DFT results

La4SnSe3 [I4/mmm] was studied in DFT-HSE06 (remark: doubtful: it includes the strain energy of another functional's geometry), where its formation energy equals -1.92 eV/atom.
Within DFT-PBEsol, ZrSiSe [P4/nmm] is found to have a formation energy of -1.18 eV/atom.
CrFe2Ru [No. 99] was studied in DFT-PBEsol (remark: not the ground state), where its formation energy equals 0.11 eV/atom.
Within r²SCAN+SOC, ZrScZn4 [P63mc] is found to have a formation energy of -0.34 eV/atom.
SrSe4 [No. 15] was studied in DFT-PBEsol, where its formation energy equals -0.72 eV/atom.
AuPd4In [No. 65] was studied in DFT-HSE06 (remark: doubtful: it relaxed to a cell whose proportions differ from the given one's by over 8%), where its formation energy equals -0.44 eV/atom.
Within PET-MAD-S 1.6 (machine-learned potential), Pb3Hg2S4Te [No. 160] is found to have a formation energy of -0.41 eV/atom.
Sc2Co2Ge3 [No. 63] was studied in DFT-PBEsol, where its formation energy equals -0.67 eV/atom.